Ti8C3N4 (space group No. 212); r2SCAN; K0: 245 GPa
Sr8Ca8Y7Ru8O45(BO3) (space group P1); r2SCAN; K0: 137 GPa